Simulation summary

Calculations on magnesium cobaltite (space group Pmmn) ((100) biaxial strain, ε<sub>∥</sub> = -3.6%, ε<sub>⊥</sub> = 0) with GGA-PBE yield a strain energy E<sub>s</sub> of 32.97 meV/atom and an avg. in-plane stress (+ = tension) of -16.23 GPa.

With GGA-PBEsol, we obtain for AuCu<sub>3</sub>Sn<sub>4</sub> (space group P2/m) (+1% (001) biaxial strain) (remark: doubtful) a strain energy E<sub>s</sub> of 1.062 meV/atom.

With LDA, we obtain for Ge4SSe3 (space group Pm) (-1% uniaxial strain along [001]) a strain energy E<sub>s</sub> of 0.455 meV/atom and an applied uniaxial stress (σ > 0 for tension) of -0.695 GPa.

With PET-OMat-S+D3(BJ) (machine-learned potential), we obtain for ordered GaTe<sub>0.125</sub>Se<sub>0.875</sub> (space group P3m1) (-0.8% (0001) biaxial strain) a strain energy E<sub>s</sub> of 1.066 meV/atom and an avg. in-plane stress (+ = tension) of -0.867 GPa.

With PET-OMat-S (machine-learned potential), we obtain for Ni4GeSi3 (space group Pm) (+1.2% shear strain between [001] and [100]) a strain energy E<sub>s</sub> of 0.675 meV/atom and a stress in shear of 1.429 GPa.

Calculations on Cd2Hg2S3Se (space group P3m1) (-1% biaxial strain in the (10-10) plane) with Stillinger-Weber (force field) yield a strain energy E<sub>s</sub> of 1.816 meV/atom and an avg. in-plane stress (+ = tension) of -1.151 GPa.

With Stillinger-Weber (force field), we obtain for Cd<sub>3</sub>TeS<sub>2</sub> (space group Cmc2<sub>1</sub>) (+1.2% [100] uniaxial strain) a strain energy E<sub>s</sub> of 1.014 meV/atom and an applied uniaxial stress (σ > 0 for tension) of 0.983 GPa.

Calculations on Ge<sub>5</sub>Si<sub>9</sub> (space group R3m) (-4.5% (0001) biaxial strain) with Tersoff (force field) yield a strain energy E<sub>s</sub> of 57.41 meV/atom and an avg. in-plane stress (+ = tension) of -10.21 GPa.

Calculations on ordered Ga<sub>0.5</sub>Al<sub>0.5</sub>N (space group P3m1) (-0.5% (0001) biaxial strain) with GGA-PBE (remark: doubtful: it includes the strain energy of another functional's geometry) yield a strain energy E<sub>s</sub> of 3.647 meV/atom.

Calculations on WMo<sub>5</sub>C<sub>6</sub> (space group Amm2) (-1% [001] uniaxial strain) with MACE-MPA-0 (machine-learned potential) yield a strain energy E<sub>s</sub> of 1.486 meV/atom and an applied uniaxial stress (σ > 0 for tension) of -4.651 GPa.

Calculations on Ge<sub>2</sub>Sn (space group P3m1) (-0.75% (0001) biaxial strain) with PET-MAD-S 1.6 (machine-learned potential) yield a strain energy E<sub>s</sub> of 0.992 meV/atom and an avg. in-plane stress (+ = tension) of -0.797 GPa.

With MACE-MPA-0 (machine-learned potential), we obtain for Ga<sub>2</sub>CS (space group R3m) (-1% [0001] uniaxial strain) a strain energy E<sub>s</sub> of 0.695 meV/atom and an applied uniaxial stress (σ > 0 for tension) of -1.397 GPa.